Calculated properties

A surface W atom (bonded to 10 W, and to O and N of the adsorbate; 0.1 Å above the adsorbate-free surface's top heavy atom) beside intact adsorbed NO on W(110) (clean surface) (adsorption density 0.88 nm⁻²) was studied in RPBE ΔSCF on r2SCAN+rVV10 geometries (remark: its lab check passed, but had no case like this; at best metastable, as a reacted form is lower), where its W 4f7/2 XPS peak position on a Fermi-referenced binding-energy scale calibrated with one measured line equals 31.64 eV and its W 4f7/2 BE shift from the substrate signal equals 0.25 eV.